Computed values

According to r2SCAN, B7As3Bi4 (R3m) has a D_calc of 7.654 g/cm^3, a mean nearest-neighbour (NN) spacing of 2.189 Å, an a-axis lattice constant of 3.679 Å, a c of 63.11 Å and a ⟨d⟩ from the B site to its 4 NNs of 2.255 Å.
At the r2SCAN level, AuCu3 (P4/nmm) shows a D_calc of 12.33 g/cm^3, a mean nearest-neighbour (NN) spacing of 2.517 Å, an a-axis lattice constant of 2.911 Å and a c of 12.32 Å.